| crystal | space group | system | expt. | method | remark | electron affinity χ [eV] |
|---|---|---|---|---|---|---|
| wurtzite GaP | P63mc | (10-10) surface, 13.3 Å film | GaP (cubic, F-43m): electron affinity 4 eV | PBEsol+SOC | - | 3.96 |
| (110)-oriented rocksalt BaTe surface | Fm-3m, cubic | 19.7 Å film | BaTe (cubic, Fm-3m): electron affinity 1.43 eV (298 K) | GGA-PBEsol | - | 2.79 |
| (110)-oriented antifluorite Na2Se surface | - | 14.5 Å film | - | GGA-PBEsol | - | 2.65 |
| BiTeI | P3m1 | sheet, 1 layer | - | r2SCAN+SOC | doubtful | 5.09 |
| (100)-oriented GaB2As3 surface | Imm2, orthorhombic | 3.6 Å film | - | r²SCAN | - | 3.85 |
| (110)-oriented CsCl-type CsI surface | Pm-3m, cubic | 13.2 Å film | CsI (Pm-3m): electron affinity 0.1 eV | r²SCAN | - | 1.13 |
| (11-20)-oriented wurtzite Si0.5Ge0.5 surface | - | 5.9 Å film, hydrogen-capped | - | HSE06@PBE | - | 2.65 |
| SnSi2Ge3 | Imm2 | (010) surface, 6.0 Å film, hydrogen-capped | - | LDA | - | 3.48 |
| 1T-SnSe2 | P-3m1, trigonal | nanosheet, 2 layers | SnSe2 (P-3m1): electron affinity 5.18 eV (n-type) | HSE06@PBE | - | 5.14 |
| (010)-oriented PbZrS3 surface | Pnma, orthorhombic | 3.7 Å film | - | GGA-PBEsol | - | 4.07 |
| GaSe | - | nanosheet | - | HSE06@PBE | - | 3.34 |
| Hf2TiS6 | C2/m, monoclinic | nanosheet, 2 layers | - | rev-vdW-DF2 | - | 5.79 |
| (11-20)-oriented Ga2AlAs2Sb surface | P3m1, trigonal | 8.3 Å film | - | HSE06+D3(BJ) | - | 3.78 |
| ZnO | F-43m | (110) surface, 9.7 Å film | ZnO (P63mc): electron affinity 4.17 eV (from conduction band minimum versus vacuum) | r²SCAN | - | 4.56 |
| SiS2 | - | Se substituting for S in a sheet, 1 in 24 | - | GGA-PBEsol | - | 3.92 |
| C | - | Si substituting for C in a sheet, 3.12% Si | - | GGA-PBE | doubtful | 4.32 |
| (11-20)-oriented ordered Ga0.75Al0.25As0.75Sb0.25 surface | P3m1, trigonal | 10.3 Å film | - | GGA-PBE | - | 3.95 |
| (11-20)-oriented ordered Cd0.5Zn0.5S0.5Se0.5 surface | P3m1, trigonal | 8.2 Å film | - | HSE06@PBE | - | 3.86 |
| InOCl | Pmmn, orthorhombic | nanosheet, 2 layers | - | r2SCAN+rVV10 | - | 4.95 |
| SrCaBr4 | R-3m | (11-20) surface, 5.2 Å film | - | GGA-PBE | - | 2.30 |
| hessite (Ag2Te) | - | (010) face, 6.6 Å film | - | GGA-PBEsol | - | 4.37 |
| zinc-blende InSb | F-43m | (110) surface, 7.0 Å film | electron affinity 4.59 eV (single crystal, (110) face, photoelectric threshold minus gap) | GGA-PBE | - | 4.26 |
| (001)-oriented KSbS2 surface | C2/c, monoclinic | 8.9 Å film | - | HSE06@PBE | - | 2.96 |
| CdCl2 | R-3m, rhombohedral | nanosheet, 3 layers | - | HSE06@PBE | - | 3.95 |